Simulation summary

DFT (PBE) run on (10-10) CuAuGe2 surface (P-3m1), t_film = 10.3 Å (remark: doubtful) finished: density of states N(E) averaged over approximately EF ± 0.2 eV = 0.356 states/eV per atom
DFT (PBE) run on (100) ordered Zr0.5Ti0.5Si surface (Pmn2_1), t_film = 7.5 Å finished: density of states N(E) averaged over approximately EF ± 0.2 eV = 0.599 states/eV per atom
rSCAN run on AgIn (P3m1) (remark: doubtful) finished: density of states N(E) averaged over approximately EF ± 0.2 eV = 0.289 states/eV per atom
LDA (VWN) run on 2H-niobium diselenide, nanosheet, number of layers: 3 finished: density of states N(E) averaged over approximately EF ± 0.2 eV = 0.922 states/eV per atom
DFT (PBE) run on (010) Cr3Ti3S surface (Cm), t_film = 11.4 Å (remark: doubtful) finished: density of states N(E) averaged over approximately EF ± 0.2 eV = 0.971 states/eV per atom
DFT (PBEsol) run on Ta2NbN3 (P-62c), (10-10) surface, 13.6 Å film finished: density of states N(E) averaged over approximately EF ± 0.2 eV = 0.387 states/eV per atom
DFT (PBE) run on NbMnAs2 (P-3m1) finished: density of states N(E) averaged over approximately EF ± 0.2 eV = 0.756 states/eV per atom, mean Fermi velocity ⟨vF⟩ = 3.176 10⁵ m/s, spin polarization near EF = -25.40 %, maximum site-projected spin moment = 2.763 μ_B
r2SCAN+rVV10 run on 1T-chromium ditelluride (P-3m1), nanosheet, number of layers: 2 finished: density of states N(E) averaged over approximately EF ± 0.2 eV = 0.452 states/eV per atom, spin polarization near EF = 35.04 %, maximum site-projected spin moment = 3.067 μ_B
DFT (r2SCAN) run on Os4Cd3Si3 (C2/m), (100) surface, 7.0 Å film finished: density of states N(E) averaged over approximately EF ± 0.2 eV = 0.750 states/eV per atom
DFT (PBEsol) run on (110) CsCl-type VMn surface, t_film = 6.0 Å (remark: doubtful) finished: density of states N(E) averaged over approximately EF ± 0.2 eV = 1.193 states/eV per atom
DFT-LDA run on (0001) vanadium digermanide surface (P6_222), t_film = 6.6 Å finished: density of states N(E) averaged over approximately EF ± 0.2 eV = 1.114 states/eV per atom, spin polarization near EF = 2.84 %, maximum site-projected spin moment = 0.880 μ_B
DFT (PBEsol) run on CuAl2 (P-3m1) finished: density of states N(E) averaged over approximately EF ± 0.2 eV = 0.245 states/eV per atom, mean Fermi velocity ⟨vF⟩ = 10.07 10⁵ m/s
r2SCAN+D3(BJ) run on TiPtSe2Te2 (Pm), sheet, 2 layers finished: density of states N(E) averaged over approximately EF ± 0.2 eV = 0.202 states/eV per atom
DFT (PBEsol) run on (111) AuCu3-type Pd3Mg surface, t_film = 9.0 Å finished: density of states N(E) averaged over approximately EF ± 0.2 eV = 0.919 states/eV per atom
DFT (PBEsol) run on (100) W2Nb surface (Fmmm), t_film = 8.0 Å finished: density of states N(E) averaged over approximately EF ± 0.2 eV = 1.017 states/eV per atom
DFT (PBEsol) run on PtGa (P213), (110) surface, 3.5 Å film finished: density of states N(E) averaged over approximately EF ± 0.2 eV = 0.524 states/eV per atom